Computed values

Crystal  Symmetry  System  Theory  Result
orthorhombic gold silicide (AuSi)  Cmcm  compare: mixture  PBEsol against the same mixture relaxed again  energy in PBEsol above the mixture of its competing phases -26 meV per atom
tetragonal Y-Ti-Ni compound YTiNi  P4/nmm  (0 0 1) face, no spin  r²SCAN  surface energy 1.08 J/m2
Cu2ZnSiSeS3  Pc  -  HSE  computed least direct gap 2.75 eV; computed band gap with spin-orbit coupling 2.74 eV
Cd4Te2SeS  I-42m  -  DD-RSH-CAM with spin-orbit coupling  computed excess of the least direct gap over the band gap by DD-RSH-CAM 0.00 eV